Simulation summary

- A15 V3Al, Ag dopant on an Al site, 12.5% Ag doping: GGA-PBEsol lattice constant a 4.757 Å, mean distance from the doped site to its 12 nearest neighbours 2.709 Å, change in volume per atom 0.356 %
- Cu3ZnF8 (space group Cm): GGA-PBEsol lattice constant a 13.10 Å, lattice constant b 3.894 Å, lattice constant c 6.554 Å
- MnCl4 (space group C2/c): r2SCAN+rVV10 lattice constant a 11.27 Å, lattice constant b 6.900 Å, lattice constant c 5.836 Å
- Ru3Rh3Co (space group R3m): GGA-PBEsol lattice constant a 2.652 Å, lattice constant c 45.15 Å
- La2MnIr3Si4 (space group C222), Ge substituting for Si (site 3 of 3), 1 in 12: GGA-PBEsol lattice constant a 5.870 Å, lattice constant b 5.872 Å, lattice constant c 10.04 Å, mean distance from the doped site to its 5 nearest neighbours 2.506 Å, change in volume per atom 0.564 %
- CuPS (space group Pnma): r²SCAN lattice constant a 11.08 Å, lattice constant b 3.549 Å, lattice constant c 5.281 Å, density 4.050 g/cm³, mean distance to the nearest neighbour 2.144 Å, shortest distance between two atoms 2.116 Å
- SrMnSb2 (space group P4/nmm): GGA-PBEsol (remark: not the ground state) lattice constant a 4.367 Å, lattice constant c 10.96 Å, density 6.133 g/cm³, mean distance to the nearest neighbour 2.942 Å, shortest distance between two atoms 2.650 Å
- Zr3Ti3Ge2Si (space group P31m): r²SCAN lattice constant a 7.047 Å, lattice constant c 3.755 Å